When CoCr₂S₃Se [Imm2] (for T = 600 K) is calculated with DFT (r2SCAN), the phonon thermal conductivity along the a axis is 8.2 W/(m K), the κL,b is 8.3 W/(m K) and the c-axis lattice thermal conductivity is 7.6 W/(m K).

We ran r2SCAN + spin-orbit coupling on holes in Bi2In2Se5 [P-3m1] (remark: The undoped crystal's own electrons and holes change the coefficient by 10 μV/K or more up to 10²⁰ per cm³ at 300 K, up to 10²¹ at 600 K and up to 10²¹ at 900 K, and the second set's often at heavier doping and lower temperature too. Those values, of which some even have their sign reversed, hang on the overlap, and on giving electrons and holes the same relaxation time. r2SCAN can close a real gap. HSE06 gives these bands no gap) and found that its highest power factor normalised by the relaxation time at 300 K is 3.0 ×10¹⁰ W/(m K² s), its highest power factor normalised by the relaxation time at 600 K is 5.0 ×10¹⁰ W/(m K² s) and its highest power factor normalised by the relaxation time at 900 K is 3.4 ×10¹⁰ W/(m K² s).

When AlIrMnTa [F-43m] is calculated with DFT (r2SCAN), the mean force-constant self-term for Ta is 293 N/m, the mean force-constant self-term for Mn is 207 N/m, the mean force-constant self-term for Ir is 281 N/m and the mean force-constant self-term for Al is 162 N/m.

When Ba₃MoO₉Ti₂ [C2/m] is calculated with r2SCAN+U (remark: without LO-TO splitting), the ω_max(Γ) is 733 cm-1.

We ran r2SCAN + spin-orbit coupling on conduction electrons in Ba₂OP₂Sr₂ [I4/mmm] (remark: The undoped crystal's own electrons and holes change the coefficient by 10 μV/K or more up to 10¹⁸ per cm³ at 900 K, and the second set's often at heavier doping and lower temperature too. Those values hang on the gap, and on giving electrons and holes the same relaxation time. r2SCAN usually makes a gap too narrow. HSE06 gives these bands a gap of 1.19 eV) and found that its Seebeck coefficient at 900 K and a carrier concentration of 1e+18 cm⁻³ is -472 uV/K, its Seebeck coefficient at 900 K and a carrier concentration of 1e+19 cm⁻³ is -314 uV/K and its Seebeck coefficient at 900 K and a carrier concentration of 1e+20 cm⁻³ is -142 uV/K.

We ran r2SCAN+rVV10 on AlP₃Sr₃ [Cmce] (for T = 600 K) and found that its phonon thermal conductivity along the a axis is 1.3 W/(m K), its κL,b is 1.2 W/(m K) and its c-axis lattice thermal conductivity is 1.5 W/(m K).

We ran r2SCAN+rVV10 on EuPSe3 [P21/c] and found that its Se a-axis RMS displacement at 298 K is 0.118 Å, its rms displacement of Se along the b axis at 298 K is 0.118 Å and its √⟨u_c²⟩ of Se at 298 K is 0.111 Å.

We ran HSE06 + spin-orbit coupling on conduction electrons in Sb₂Se₃ [C2/m] and found that its highest power factor normalised by the relaxation time at 300 K is 14 ×10¹⁰ W/(m K² s), its highest power factor normalised by the relaxation time at 600 K is 33 ×10¹⁰ W/(m K² s) and its highest power factor normalised by the relaxation time at 900 K is 49 ×10¹⁰ W/(m K² s).

When Au₂CaGeSe₄ [I222] is calculated with r2SCAN + spin-orbit coupling (remark: The undoped crystal's own electrons and holes change the coefficient by 10 μV/K or more up to 10¹⁸ per cm³ at 900 K, and the second set's often at heavier doping and lower temperature too. Those values hang on the gap, and on giving electrons and holes the same relaxation time. r2SCAN usually makes a gap too narrow. HSE06 gives these bands a gap of 1.52 eV), the intrinsic σ/τ at 600 K is 9.7e-05 ×10¹⁸ per Ω m s and the intrinsic σ/τ at 900 K is 0.0062 ×10¹⁸ per Ω m s.

When Ge₂MgMnO₆ [C2/c] (for T = 600 K) is calculated with r2SCAN+U, the phonon frequency at which cumulative κ_lat reaches 50% of the total is 71 cm-1 and the phonon frequency at which cumulative κ_lat reaches 90% of the total is 220 cm-1.

When electrons in MgZn2(AsO4)2 [P21/c] is calculated with HSE06 + spin-orbit coupling, the Seebeck coefficient at 600 K and a carrier concentration of 1e+18 cm⁻³ is -464 uV/K, the Seebeck coefficient at 600 K and a carrier concentration of 1e+19 cm⁻³ is -270 uV/K and the Seebeck coefficient at 600 K and a carrier concentration of 1e+20 cm⁻³ is -104 uV/K.

We ran DFT (r2SCAN) on HgS₄Zn₃ [Pmn2₁] (for T = 300 K) and found that its frequency ω at which the normalized cumulative κL of 100 nm grains reaches 50% is 74 cm-1 and its frequency ω at which the normalized cumulative κL of 100 nm grains reaches 90% is 136 cm-1.